Compound; Space group; Functional; Band gap calculated with r2SCAN including spin-orbit coupling [eV]
Sn2As2Te5; P-3m1; r2SCAN with spin-orbit coupling; 0.00
HgGaSbTe; R3m; r2SCAN with spin-orbit coupling; 0.00